Simulation summary

solid Ti(C9H27Si4)(NMe2)3 (C9H27Si4 has SMILES C[Si](C)(C)[Si-]([Si](C)(C)C)[Si](C)(C)C), molecular crystal, space group R3c, 2 formula units per primitive cell, hypothetical packing copied from the Hf analogue by r2SCAN+rVV10//rev-vdW-DF2 (remark: the same calculation in rev-vdW-DF2 missed its lab check on differences between like compounds; melting and decomposition are ignored) -> log10 of the vapor pressure in Pa (25 °C) -6.3, log10 of the vapor pressure in Pa (150 °C) 0.7, log10 of the vapor pressure in Pa (200 °C) 2.4, log10 of the vapor pressure in Pa (250 °C) 3.8, sublimation temperature at a vapor pressure of 1 Torr 464 K
Fe$_2$(CO)$_6$(Se$_2$)(cr), molecular crystal, space group P-1, 2 formula units per primitive cell by r2SCAN-D4//rev-vdW-DF2 (remark: the same calculation in rev-vdW-DF2 missed its lab check on differences between like compounds; melting and decomposition are ignored; this method overstates metal-organics' vapor pressures, on average over tenfold) -> log10 of the vapor pressure in Pa (0 °C) -0.2, log10 of the vapor pressure in Pa (25 °C) 1.2, log10 of the vapor pressure in Pa (50 °C) 2.3, log10 of the vapor pressure in Pa (100 °C) 4.2, sublimation temperature at a vapor pressure of 1 Torr 318 K
solid Fe(C10H14O2)(CO)3 (C10H14O2 has SMILES CCCC(=O)OC1=CC=CCC1), molecular crystal, space group P21/c, 4 formula units per primitive cell by PBE0-D4//rev-vdW-DF2 (remark: the same calculation in rev-vdW-DF2 missed its lab check on differences between like compounds; melting and decomposition are ignored; this method overstates metal-organics' vapor pressures, on average over tenfold) -> log10 of the vapor pressure in Pa (25 °C) 1.7, log10 of the vapor pressure in Pa (50 °C) 2.9, log10 of the vapor pressure in Pa (100 °C) 4.8, log10 of the vapor pressure in Pa (150 °C) 6.2, sublimation temperature at a vapor pressure of 1 Torr 306 K
solid Pb(C9H10NS2)2 (C9H10NS2 has SMILES CN(Cc1ccccc1)C(=S)[S-]), molecular crystal, space group P2/c, 2 formula units per primitive cell by r2SCAN+rVV10//rev-vdW-DF2 (remark: the same calculation in rev-vdW-DF2 missed its lab check on differences between like compounds; melting and decomposition are ignored) -> log10 of the vapor pressure in Pa (25 °C) -17.3, log10 of the vapor pressure in Pa (275 °C) -0.5, log10 of the vapor pressure in Pa (325 °C) 1.1, log10 of the vapor pressure in Pa (375 °C) 2.5, sublimation temperature at a vapor pressure of 1 Torr 635 K
solid Ga(C5H7O3)3 (C5H7O3 has SMILES COC(=O)C=C(C)[O-]), molecular crystal, space group P-1, 2 formula units per primitive cell, hypothetical packing copied from the Al analogue by r2SCAN-D4//rev-vdW-DF2 (remark: the same calculation in rev-vdW-DF2 missed its lab check on differences between like compounds; melting and decomposition are ignored; this method overstates metal-organics' vapor pressures, on average over tenfold; a very soft mode may overstate the entropy and pressure) -> log10 of the vapor pressure in Pa (25 °C) -2.6, log10 of the vapor pressure in Pa (75 °C) 0.7, log10 of the vapor pressure in Pa (125 °C) 3.1, log10 of the vapor pressure in Pa (175 °C) 5.0, sublimation temperature at a vapor pressure of 1 Torr 376 K
solid Ga(acac)3, molecular crystal, space group P21/c, 4 formula units per primitive cell, hypothetical packing copied from the Al analogue by r2SCAN+rVV10//rev-vdW-DF2 (remark: the same calculation in rev-vdW-DF2 missed its lab check on differences between like compounds; melting and decomposition are ignored; a very soft mode may overstate the entropy and pressure) -> log10 of the vapor pressure in Pa (75 °C) -1.3, log10 of the vapor pressure in Pa (125 °C) 1.4
solid Fe(C11H16N)2 (C11H16N has SMILES c1cc[c-](CN2CCCCC2)c1), molecular crystal, space group P21/c, 2 formula units per primitive cell by r2SCAN-D4//rev-vdW-DF2 (remark: the same calculation in rev-vdW-DF2 missed its lab check on differences between like compounds; melting and decomposition are ignored; this method overstates metal-organics' vapor pressures, on average over tenfold; a very soft mode may overstate the entropy and pressure) -> log10 of the vapor pressure in Pa (25 °C) -4.6, log10 of the vapor pressure in Pa (175 °C) 2.9, log10 of the vapor pressure in Pa (225 °C) 4.4, log10 of the vapor pressure in Pa (275 °C) 5.6, sublimation temperature at a vapor pressure of 1 Torr 426 K
Ti(C$_5$H4-tBu)2Cl$_2$ molecular crystal, molecular crystal, space group P212121, 4 formula units per primitive cell by rev-vdW-DF2 (remark: this method missed its lab check on differences between like compounds; melting and decomposition are ignored; this method overstates metal-organics' vapor pressures, on average over tenfold; this functional's sublimation energies depend on the pseudopotentials) -> log10 of the vapor pressure in Pa (25 °C) -8.1, log10 of the vapor pressure in Pa (200 °C) 0.9, log10 of the vapor pressure in Pa (250 °C) 2.4, log10 of the vapor pressure in Pa (300 °C) 3.6, sublimation temperature at a vapor pressure of 1 Torr 514 K